Calculated properties

When the (010) surface of Cd3Zn2Se2Te3 [Imm2] (8.7 Å film) is calculated with r2SCAN+rVV10, the VBM depth below vacuum is 5.41 eV.

When the $\mathrm{Cu_{Co}}$ defect in V$_{6}$RuCo [Pm-3] (1 of 4 replaced) is calculated with DFT-r2SCAN, the lattice parameter a is 4.693 Å, the mean dopant–neighbour distance over the 12 closest atoms is 2.651 Å and the relative change in volume per atom is 0.509 %.

We ran PET-MAD-S 1.6 (machine-learned potential) on Na$_{2}$LiWO$_{3}$F$_{3}$ [R3] and found that its average volume per atom is 12.3 A^3/atom.

When the (10-10) surface plane of SrNiCu$_{2}$Ga$_{4}$ [R-3m] (3.6 Å thin film) is calculated with HSE03, the work function Φ is 3.96 eV.

We ran r2SCAN+SOC on Hf2ZrC2N [P3m1] (remark: doubtful: it includes the strain energy of another functional's geometry) and found that its E$_{form}$ is -1.44 eV per atom.

When a neutral S vacancy (site 1 of 3) in K2Sn2S5 [C2/c] (36-atom cell) is calculated with DFT-HSE06, the calculated max. energy gap near E$_{F}$ is 1.326 eV and the calculated occupied-unoccupied gap is 1.326 eV. Experiment gives undoped K2Sn2S5 (monoclinic, C2/c) a band gap of 2.36 eV.

When the (100) surface plane of SrRu$_{2}$Ge$_{2}$ [I4/mmm] (8.6 Å thin film) is calculated with DFT-PBEsol, the D(E) averaged from about 0.2 eV below to about 0.2 eV above E$_{F}$ is 0.604 states/eV per atom.

When Sc2Ru4GaAl [P4/mmm] is calculated with DFT-HSE06, the D(E) averaged from about 0.4 eV below to about 0.4 eV above E$_{F}$ is 0.722 states/eV per atom.

We ran r2SCAN+D3(BJ) on a nanosheet of InGaSSe$_{2}$ [R3m] (2L) (remark: doubtful) and found that its work function Φ is 4.00 eV.

When the $\mathrm{Va_{N}}^{0}$ defect (site 2 of 2) in NaAgN$_{2}$O$_{4}$ [Fdd2] (32-atom supercell) is calculated with WC, the net spin magnetic moment per cell is 1 Bohr magnetons and the highest spin moment of any atom is 0.489 Bohr magnetons.

When the (100) surface plane of Ba$_{2}$SrB$_{2}$O$_{6}$ [C2/m] (8.5 Å thin film) is calculated with N12, the surface energy is 0.69 J m-2.

We ran HSE12 on Mn substituting for Ir in Ca3Ir2Ge4 [C2/m] (1 in 8) and found that its D(E) averaged from about 0.4 eV below to about 0.4 eV above E$_{F}$ is 0.304 states/eV per atom, its spin polarization ratio near the Fermi energy is -1.00 %, its net spin magnetic moment per cell is 3.78 Bohr magnetons and its highest spin moment of any atom is 3.943 Bohr magnetons.